Computed values

trigonal Cd₅HgS₅Se in P3m1, No. 156
functional: DFT (PBEsol)
remark: doubtful: the gap is so narrow that the bands may be inverted
mean electron mass: 0.06 electron masses

trigonal Ta₂Mo₃VC₃ in P3m1, No. 156
functional: DFT (PBEsol)
resistivity at 300 K: 26 μΩ cm

cubic K₂TiTeO₆ in Fm-3m, No. 225
functional: DFT (LDA)
remark: doubtful
hole mass (harmonic mean over directions): 1.249 m_e

hexagonal SrHSI in P6₃mc, No. 186
functional: DFT (PBEsol)
static permittivity: 7